Computed values

(101) surface of α-cristobalite (SiO2) with 4.9 F nm⁻², one impact of a neutral 25 eV Ar atom, incident along the normal, aimed at a point 0.1 Å from the highest Si atom, on a line that passes 0.72 Å from F 1.3 Å above the top and 0.10 Å from Si 0.1 Å below the top, slab at 0 K by PBEsol molecular dynamics (remark: not checked against measurements; one trajectory, not a mean) => maximum depth d_max of Ar below the topmost host atom (negative above it) -1.27 angstrom, peak slab-atom recoil energy 12.33 eV